hydroxylated m-ZrO₂(1̄11) at a bridging OH coverage of 4.5 nm⁻², C atom (in C7H12HfNO; bonded to 3 H and N; one of 2 alike) of the adsorbed product of the step O-Hf(C5H5)(NMe2)2* + H2O → O-Hf(C5H5)(NMe2)(OH)* + HNMe2 (earlier: HfCp(NMe2)3 binds at O-H and loses NMe2 as HNMe2), adsorbed at a surface density of 0.75 × 10¹⁴ per cm² by r2SCAN+rVV10 (remark: the product may have lower forms) → distance from C to its nearest bonded H neighbour 1.09 Å, largest bond length d(C–H) 1.10 Å, internuclear distance of the carbon-nitrogen bond 1.47 Å, vertical position with respect to the top non-H surface atom prior to adsorption 1.9 Å
clean Si0.75Ge0.25(001)-2×1, band of the wag of SiH2 bonded to Si (mixed with the wag of H bonded to two Si; one mode per cell) at the reacting site after the step Si2H6(g) → Si2H5* + H* (at the two atoms of one dimer (bare Si and bare Si)), cell area 2.4 nm² by rev-vdW-DF2 (remark: the product may have lower forms) → harmonic normal-mode frequency 787 cm-1
amorphous InGaZnO₄ generated with a cooling rate of 270 K/ps, O atom (bonded to 2 Ga and 1 Zn; 2.52 Å from the defect) at interstitial H (charge -1; as H on metal; nearest metals Ga at 1.8 Å, Zn at 1.8 Å, Zn at 2.0 Å, Ga at 2.7 Å and In at 3.5 Å) by HSE06 on r2SCAN geometries (remark: such values missed their lab check; a learned potential made the glass; usually not the lowest form at this charge) → NQCC C_Q for ¹⁷O 4.35 MHz
Ru (0001), bare, tricarbonyl(2,3-dimethylbutadiene)ruthenium adsorbed on a full inhibitor layer of aniline (bound by aniline → C6H6N* + ½ H2; 1.9 per nm²), 1.57 nm² supercell by r2SCAN+rVV10 (remark: not checked against measurements; it binds more strongly between the inhibitors) → adsorption energy for molecular (undissociated) adsorption, negative if favourable -0.89 eV
Al(N(CH₃)₂)2Br adsorbed on the Al-terminated Al₃Ti(110) surface by detailed balance with unit sticking on r2SCAN+rVV10//rev-vdW-DF2 (remark: the same calculation in rev-vdW-DF2 missed its lab check on binding energies) → lg(k_des/s⁻¹) at T = 200 °C -11.6, lg(k_des/s⁻¹) at T = 300 °C -6.2, lg(k_des/s⁻¹) at T = 400 °C -2.4
Fe–Ag pair (neutral atoms, isolated), energies in the center-of-mass system, classical scattering by the repulsive branch of the lowest state identified by scalar-relativistic LDA (remark: not checked against measurements) → diffusion cross-section Q⁽¹⁾ at E = 100 eV 4.01 Å², diffusion cross-section Q⁽¹⁾ at E = 300 eV 2.50 Å², diffusion cross-section Q⁽¹⁾ at E = 1000 eV 1.39 Å², diffusion cross-section Q⁽¹⁾ at E = 3000 eV 0.753 Å²
the reaction TaBr3* → TaBr2* + Br* on N-terminated ε-TaN(10-11) by harmonic transition-state theory on rev-vdW-DF2 (remark: this method missed its lab check on barriers) → lg(k_fwd/s⁻¹) at 200 °C 10.6, lg(k_fwd/s⁻¹) at 300 °C 11.0, lg(k_fwd/s⁻¹) at 400 °C 11.2, log10 of the reverse rate constant in s⁻¹ at 300 °C, per site at unit coverages 7.7
first transition state in the aqueous cleavage of the Si-O bond of Si(CH3)(OH)2-OSiH3 (a cluster model of a low-k organosilicate) by HF with acetic acid, 3 further explicit waters, etchant at 1 mol/L, its parts already together, associative path; at this point: Si-F forms by ωB97M-V/SMD//B3LYP-D4 → Wiberg bond index of the Si–O bond to the leaving group 0.61, charge of the central Si in Knizia's intrinsic atomic orbital scheme 1.81 e, charge of the departing O atom in the intrinsic atomic orbital basis -1.02 e, Wiberg bond order of the Si–F bond being formed 0.21